Computed values

Within r2SCAN + Landauer transport, the asymmetric 22.6° grain boundary (13 -11 3)/(7 13 -9) (Σ13) in fluorite CoSi2 (remark: this method missed its lab check on pure metals' clean boundaries) is found to have a specific resistance of 1.98 fΩ m², a mean electron reflection probability (incident from the (13 -11 3) grain) of 61.3 %, a mean electron reflection probability (incident from the (7 13 -9) grain) of 61.9 % and a Landauer conductance per area of 0.3105 ×10¹⁵ S/m².
Within LAK + Landauer transport, the bcc Ta(110) / bcc Mo(110) junction (listed from the bottom up, strained by up to 2.4%, close-packed rows parallel) (remark: the same calculation in r2SCAN missed its lab check; an idealized interface) is found to have a specific resistance of 0.717 fΩ m², a mean electron reflection probability (incident from the lower Ta) of 59.0 %, a mean electron reflection probability (incident from the upper Mo) of 37.7 % and a Landauer conductance per area of 0.6740 ×10¹⁵ S/m².
the (11-23)[1-100] symmetric tilt grain boundary in AlB2-type TiB2 was studied in LAK + Landauer transport (remark: the same calculation in r2SCAN missed its lab check on pure metals' clean boundaries), where its specific resistance equals 5.47 fΩ m², its mean electron reflection probability equals 64.2 % and its Landauer conductance per area equals 0.1174 ×10¹⁵ S/m².
Within r2SCAN + Landauer transport, the bcc W(110) / Mo-terminated A15 Mo3Si(001) junction (listed from the bottom up, matched at 20:6 surface cells, strained by up to 1.7%, each crystal's close-packed rows turned from the last one's by 10°) (remark: this method missed its lab check on sharp joins of pure metals; an idealized interface; may not be converged; a lower structure may exist) is found to have a specific resistance of 1.78 fΩ m², a mean electron reflection probability (incident from the lower W) of 59.1 %, a mean electron reflection probability (incident from the upper Mo3Si) of 58.7 % and a Landauer conductance per area of 0.3315 ×10¹⁵ S/m².
Within LAK + Landauer transport, the fcc Cu(111) / Al4-terminated Pnma Al3Ni(011) junction (layers listed bottom to top, 20:2 commensurate supercell, up to 2.1% strain, close-packed directions misaligned by 7° between successive crystals) (remark: the same calculation in r2SCAN missed its lab check on sharp joins of pure metals; an idealized interface) is found to have a specific resistance of 1.29 fΩ m², a mean electron reflection probability (incident from the lower Cu) of 67.7 %, a mean electron reflection probability (incident from the upper Al3Ni) of 25.0 % and a Landauer conductance per area of 0.3599 ×10¹⁵ S/m².
Within PBEsol+SOC + Landauer transport, the [1-100]-tilt symmetric grain boundary on (11-27) in hcp-Hf (remark: the same calculation in r2SCAN missed its lab check; may depend on the cell's size) is found to have a specific resistance of 2.23 fΩ m², a mean electron reflection probability of 56.2 % and a Landauer conductance per area of 0.2526 ×10¹⁵ S/m².
the (111)[1-10] symmetric tilt grain boundary in θ-CuAl2 was studied in PBEsol + Landauer transport (remark: the same calculation in r2SCAN missed its lab check on pure metals' clean boundaries; may include another fault beside the boundary; a lower structure may exist), where its specific resistance equals 0.788 fΩ m², its mean electron reflection probability equals 44.2 % and its Landauer conductance per area equals 0.5605 ×10¹⁵ S/m².
the CsCl-type RuAl(110) / about 10 Å of melt-quenched Ti3SiN4 / CsCl-type RuAl(110) junction (mean of 3 small samples, listed from the bottom up, close-packed rows parallel) was studied in r2SCAN + Landauer transport (remark: this method missed its lab check on sharp joins of pure metals; a learned potential made the glass), where its specific resistance equals 10.1 fΩ m².